Calculated properties

crystal	space group	theory	density of states within about 0.4 eV of the Fermi level [states/eV per atom]
gold tin phosphide (Au3SnP7)	P2_1/m	PBEsol	0.075